Calculated properties

Task: estimate the revTPSS result for YCrO<sub>4</sub> (yttrium chromate(V)) in I4<sub>1</sub>/amd.
Answer: isotropic shear modulus 42.4 GPa, isotropic Young's modulus 115 GPa, isotropic Poisson's ratio 0.352, elastic constant C11 214 GPa, elastic constant C12 57.6 GPa and elastic constant C13 84.8 GPa